Simulation summary

Q: What does DFT (r2SCAN) give for LuCoC₂ [Amm2]?
A: The modulus of rigidity (G) is 108 GPa, the modulus of elasticity is 272 GPa, the Poisson's ratio is 0.26, the density is 9.50 g/cm^3, the bulk modulus of elasticity is 177 GPa and the Ranganathan–Ostoja-Starzewski anisotropy index is 0.50.

Task: estimate the DFT (r2SCAN) result for La2WO6 [C2/c].
Answer: modulus of rigidity (G) 49.3 GPa, modulus of elasticity 128 GPa, Poisson's ratio 0.30, density 7.00 g/cm^3, bulk modulus of elasticity 106 GPa and Ranganathan–Ostoja-Starzewski anisotropy index 0.27

Task: estimate the DFT (r2SCAN) result for UNiGa₅ [P4/mmm].
Answer: modulus of rigidity (G) 65.6 GPa, modulus of elasticity 162 GPa, Poisson's ratio 0.23, density 8.86 g/cm^3, bulk modulus of elasticity 102 GPa and Ranganathan–Ostoja-Starzewski anisotropy index 0.03

Q: What does r2SCAN+rVV10 give for La3Au3Sb4 [I-43d]?
A: The modulus of rigidity (G) is 42.6 GPa, the modulus of elasticity is 109 GPa, the Poisson's ratio is 0.28, the density is 9.47 g/cm^3, the bulk modulus of elasticity is 81.9 GPa and the Ranganathan–Ostoja-Starzewski anisotropy index is 0.01.

Q: What does r2SCAN+rVV10 give for HgCdSeS [R3m]?
A: The modulus of rigidity (G) is 13.9 GPa, the modulus of elasticity is 38.6 GPa, the Poisson's ratio is 0.39, the density is 6.53 g/cm^3, the bulk modulus of elasticity is 57.7 GPa and the Ranganathan–Ostoja-Starzewski anisotropy index is 1.6.

Task: estimate the DFT (r2SCAN) result for Ca₄Pd₂AgAu [R3̄m].
Answer: modulus of rigidity (G) 22.0 GPa, modulus of elasticity 58.0 GPa, Poisson's ratio 0.32, density 6.15 g/cm^3, bulk modulus of elasticity 52.6 GPa and Ranganathan–Ostoja-Starzewski anisotropy index 0.03

Task: estimate the r2SCAN+U result for MgCo2(PO4)2 [P21/c].
Answer: modulus of rigidity (G) 39.1 GPa, modulus of elasticity 102 GPa, Poisson's ratio 0.30, density 3.45 g/cm^3, bulk modulus of elasticity 80.1 GPa and Ranganathan–Ostoja-Starzewski anisotropy index 0.54

Q: What does r2SCAN+rVV10 give for Y₆GaTe₃Se₂ [C2/m]?
A: The modulus of rigidity (G) is 41.9 GPa, the modulus of elasticity is 105 GPa, the Poisson's ratio is 0.25, the density is 5.91 g/cm^3, the bulk modulus of elasticity is 69.4 GPa and the Ranganathan–Ostoja-Starzewski anisotropy index is 1.2.

Q: What does DFT (r2SCAN) give for Dy2O3 [P-3m1]?
A: The modulus of rigidity (G) is 54.6 GPa, the modulus of elasticity is 147 GPa, the Poisson's ratio is 0.34, the density is 9.21 g/cm^3, the bulk modulus of elasticity is 152 GPa and the Ranganathan–Ostoja-Starzewski anisotropy index is 4.8.
Experimentally, Dy2O3 (Ia-3) has a shear modulus of 65 GPa (ceramic, 298 K, extrapolated to zero porosity), a Young's modulus of 168 GPa (ceramic, 298 K, extrapolated to zero porosity), a density of 8.16 g/cm³ and a bulk modulus of 150 GPa (293 K). Experimentally, Dy2O3 (Mn2O3 type, Ia-3) has a Poisson's ratio of 0.313 (polycrystal, 298 K, resonance).

Task: estimate the DFT (r2SCAN) result for Ca5CuGa4 [P4/mmm].
Answer: modulus of rigidity (G) 27.4 GPa, modulus of elasticity 67.5 GPa, Poisson's ratio 0.23, density 3.78 g/cm^3, bulk modulus of elasticity 42.1 GPa and Ranganathan–Ostoja-Starzewski anisotropy index 1.0

Task: estimate the DFT (r2SCAN) result for Sr₃Ni₄Sn₄ [I4̄3m].
Answer: modulus of rigidity (G) 35.9 GPa, modulus of elasticity 92.0 GPa, Poisson's ratio 0.28, density 6.55 g/cm^3, bulk modulus of elasticity 70.5 GPa and Ranganathan–Ostoja-Starzewski anisotropy index 0.13

Task: estimate the DFT (r2SCAN) result for La₄Ni₂InGe₄ [C2/m].
Answer: modulus of rigidity (G) 41.3 GPa, modulus of elasticity 105 GPa, Poisson's ratio 0.27, density 7.15 g/cm^3, bulk modulus of elasticity 77.0 GPa and Ranganathan–Ostoja-Starzewski anisotropy index 0.79

Q: What does DFT (r2SCAN) give for HgBeS2 [I-42d]?
A: The modulus of rigidity (G) is 34.9 GPa, the modulus of elasticity is 91.0 GPa, the Poisson's ratio is 0.30, the density is 5.92 g/cm^3, the bulk modulus of elasticity is 76.0 GPa and the Ranganathan–Ostoja-Starzewski anisotropy index is 0.66.

Q: What does DFT (r2SCAN) give for Sr2Mg2GeSi [P4mm]?
A: The modulus of rigidity (G) is 33.9 GPa, the modulus of elasticity is 81.2 GPa, the Poisson's ratio is 0.20, the density is 3.46 g/cm^3, the bulk modulus of elasticity is 44.5 GPa and the Ranganathan–Ostoja-Starzewski anisotropy index is 0.24.

Q: What does DFT (r2SCAN) give for Ta₄AlC₂ [Cmcm]?
A: The modulus of rigidity (G) is 121 GPa, the modulus of elasticity is 311 GPa, the Poisson's ratio is 0.28, the density is 13.3 g/cm^3, the bulk modulus of elasticity is 239 GPa and the Ranganathan–Ostoja-Starzewski anisotropy index is 0.65.

Task: estimate the DFT (r2SCAN) result for ZnSbAsO6 [P-31c].
Answer: modulus of rigidity (G) 67.2 GPa, modulus of elasticity 176 GPa, Poisson's ratio 0.31, density 6.14 g/cm^3, bulk modulus of elasticity 144 GPa and Ranganathan–Ostoja-Starzewski anisotropy index 1.1

Q: What does DFT (r2SCAN) give for Ti₄C₃N [Pm3̄m]?
A: The modulus of rigidity (G) is 210 GPa, the modulus of elasticity is 502 GPa, the Poisson's ratio is 0.19, the density is 5.04 g/cm^3, the bulk modulus of elasticity is 274 GPa and the Ranganathan–Ostoja-Starzewski anisotropy index is 0.00.

Task: estimate the r2SCAN+U result for 6H-BaCrO3 [P63/mmc].
Answer: modulus of rigidity (G) 79.2 GPa, modulus of elasticity 202 GPa, Poisson's ratio 0.27, density 6.27 g/cm^3, bulk modulus of elasticity 149 GPa and Ranganathan–Ostoja-Starzewski anisotropy index 0.25

Q: What does DFT (r2SCAN) give for Y6C2Se2S [C2/m]?
A: The modulus of rigidity (G) is 59.3 GPa, the modulus of elasticity is 145 GPa, the Poisson's ratio is 0.22, the density is 5.11 g/cm^3, the bulk modulus of elasticity is 86.2 GPa and the Ranganathan–Ostoja-Starzewski anisotropy index is 0.30.

Q: What does DFT (r2SCAN) give for Pt₃Zn₄ [R3̄m]?
A: The modulus of rigidity (G) is 35.0 GPa, the modulus of elasticity is 97.6 GPa, the Poisson's ratio is 0.40, the density is 13.1 g/cm^3, the bulk modulus of elasticity is 155 GPa and the Ranganathan–Ostoja-Starzewski anisotropy index is 1.0.

Q: What does DFT (r2SCAN) give for Sc4FeAl3 [P4/mmm]?
A: The modulus of rigidity (G) is 37.3 GPa, the modulus of elasticity is 97.0 GPa, the Poisson's ratio is 0.30, the density is 3.54 g/cm^3, the bulk modulus of elasticity is 81.2 GPa and the Ranganathan–Ostoja-Starzewski anisotropy index is 3.6.

Task: estimate the DFT (r2SCAN) result for LaAg4Zn [F-43m].
Answer: modulus of rigidity (G) 24.0 GPa, modulus of elasticity 65.6 GPa, Poisson's ratio 0.37, density 8.61 g/cm^3, bulk modulus of elasticity 82.4 GPa and Ranganathan–Ostoja-Starzewski anisotropy index 0.28

Q: What does DFT (r2SCAN) give for LaY2In3 [P4/mmm]?
A: The modulus of rigidity (G) is 25.2 GPa, the modulus of elasticity is 66.0 GPa, the Poisson's ratio is 0.31, the density is 6.56 g/cm^3, the bulk modulus of elasticity is 58.0 GPa and the Ranganathan–Ostoja-Starzewski anisotropy index is 3.6.

Task: estimate the DFT (r2SCAN) result for V₂WMoC₃ [Cm].
Answer: modulus of rigidity (G) 172 GPa, modulus of elasticity 426 GPa, Poisson's ratio 0.24, density 9.39 g/cm^3, bulk modulus of elasticity 266 GPa and Ranganathan–Ostoja-Starzewski anisotropy index 0.19